| formula | symmetry | case | expt. | theory | remark | result |
|---|---|---|---|---|---|---|
| cubic boron arsenide | - | +1.5% [111] uniaxial strain | unstrained BAs (cubic, F-43m): Young's modulus 388 GPa (single crystal); unstrained BAs (zincblende, F-43m): shear modulus 128 GPa (single crystal, averaged) | PBEsol | - | hole mass (harmonic mean over directions) 0.231 m_e; shear modulus (Hill average) 126.8 GPa; Young's modulus (Hill average) 288.9 GPa; energy relative to the unstrained cell 3.042 meV/atom; uniaxial stress, positive in tension 4.810 GPa |
| rock-salt CaS | Fm-3m | at 1 GPa | - | PW91 | - | hole mass (harmonic mean over directions) 0.486 m_e |
| ZnGeN2 | R-3m | - | - | LDA | - | hole mass (harmonic mean over directions) 0.627 m_e |
| tetragonal rutile tin dioxide | - | -2.4% isotropic strain within the (001) plane | - | r²SCAN | - | hole mass (harmonic mean over directions) 1.365 m_e; energy relative to the unstrained cell 15.47 meV/atom; mean in-plane stress, positive in tension -8.461 GPa |
| B2PSb | P-4m2 | - | - | LDA | - | hole mass (harmonic mean over directions) 0.244 m_e |
| GaBP2 | P3m1 | - | - | LDA | doubtful: the gap is so narrow that the bands may be inverted | hole mass (harmonic mean over directions) 0.317 m_e |
| T2-Al2MgC2 | - | +2% [11-20] uniaxial strain | - | PBE | doubtful | hole mass (harmonic mean over directions) 0.609 m_e |
| Li3NaI4 | Pm-3m | - | - | rSCAN | doubtful | hole mass (harmonic mean over directions) 0.747 m_e |
| lithium antimonide | Fm-3m | +1.8% shear, axes [001] and [110] | - | PBEsol+D3(BJ) | - | hole mass (harmonic mean over directions) 0.271 m_e; energy relative to the unstrained cell 0.974 meV/atom; shear stress 1.087 GPa |
| dolomite CaMgC2O6 | R-3 | - | - | SCAN | doubtful | hole mass (harmonic mean over directions) 4.242 m_e |
| cubic zinc sulfide | - | - | hole mass 0.59 m_e (zincblende, 300 K) | AM05 | - | hole mass (harmonic mean over directions) 0.364 m_e |
| Al2PSb | P3m1 | at 1 GPa | - | PBE | doubtful: the gap is so narrow that the bands may be inverted | hole mass (harmonic mean over directions) 0.268 m_e |
| rock-salt magnesium sulfide | Fm-3m | - | - | revTPSS | - | hole mass (harmonic mean over directions) 0.501 m_e |
| rock-salt cesium fluoride | - | pressure: 2 GPa | - | LDA | - | hole mass (harmonic mean over directions) 1.594 m_e |
| GaInN2 | P-4m2 | - | - | WC | doubtful: the gap is so narrow that the bands may be inverted | hole mass (harmonic mean over directions) 0.104 m_e |
| CuAu-ordered AlGaAs2 | - | +1.6% [001] uniaxial strain | - | AM05 | - | hole mass (harmonic mean over directions) 0.148 m_e; energy relative to the unstrained cell 1.338 meV/atom; uniaxial stress, positive in tension 1.246 GPa |
| GaAl2Sb2As | I-4m2 | - | - | PBE | - | hole mass (harmonic mean over directions) 0.098 m_e; shear modulus (Hill average) 32.09 GPa; Young's modulus (Hill average) 80.24 GPa; elastic constant C11 102.8 GPa; elastic constant C12 20.40 GPa |
| RhAgO2 | R-3m | - | - | mBJ | - | hole mass (harmonic mean over directions) 2.084 m_e |
| HfSiC2 | R3m | biaxially strained by +2.4% in the (0001) plane, cell otherwise fixed | - | r²SCAN | doubtful | hole mass (harmonic mean over directions) 1.087 m_e |
| TiSi3C4 | P-4m2 | -2% isotropic strain within the (001) plane | - | PBEsol | - | hole mass (harmonic mean over directions) 0.626 m_e; shear modulus (Hill average) 78.90 GPa; Young's modulus (Hill average) 212.0 GPa; elastic constant C11 473.2 GPa; elastic constant C12 47.15 GPa |
| Li3KI4 | Pm-3m | - | - | PBEsol | - | hole mass (harmonic mean over directions) 0.716 m_e; shear modulus (Hill average) 10.19 GPa; Young's modulus (Hill average) 25.77 GPa; highest zone-centre vibration of the computed cell 197.6 cm⁻¹; Poisson's ratio (Hill average) 0.265; longitudinal speed of sound in a polycrystal 2.909 km/s |
| GaYN2 | P-4m2 | -2% isotropic strain within the (001) plane | - | PBEsol | - | hole mass (harmonic mean over directions) 1.319 m_e; shear modulus (Hill average) 26.12 GPa; Young's modulus (Hill average) 73.96 GPa; elastic constant C11 245.6 GPa; elastic constant C12 63.65 GPa |
| rock-salt CaSe | Fm-3m | at 1 GPa | - | LDA | - | hole mass (harmonic mean over directions) 0.363 m_e |
| AlScN2 | P-4m2 | -0.75% isotropic strain within the (100) plane | - | GLLB-SC | - | hole mass (harmonic mean over directions) 2.081 m_e |
| half-Heusler NiScSb | - | pressure: 7.5 GPa | - | PBEsol | doubtful: the gap is so narrow that the bands may be inverted | hole mass (harmonic mean over directions) 0.374 m_e |
| Al2GaInN4 | P-42m | - | - | vdW-DF-cx | - | hole mass (harmonic mean over directions) 0.468 m_e |
| B4 zinc oxide | - | +1% isotropic strain within the (0001) plane | unstrained ZnO (wurtzite, P63mc): hole mass 0.59 m_e (single value) | r²SCAN | - | hole mass (harmonic mean over directions) 0.552 m_e; energy relative to the unstrained cell 1.743 meV/atom; mean in-plane stress, positive in tension 2.295 GPa |
| antifluorite potassium telluride | - | - | - | LDA | doubtful | hole mass (harmonic mean over directions) 7.158 m_e |
| GaAlN2 | R-3m | on the lattice of InAlN2 | - | r²SCAN | - | hole mass (harmonic mean over directions) 0.861 m_e |
| cubic potassium tantalate | - | - | - | WC | doubtful | hole mass (harmonic mean over directions) 1.476 m_e |
| BAlP2 | P-4m2 | - | - | r²SCAN | - | hole mass (harmonic mean over directions) 0.318 m_e |
| zinc silicon nitride | R-3m | +1.6% isotropic strain within the (0001) plane | - | mBJ | doubtful | hole mass (harmonic mean over directions) 0.752 m_e |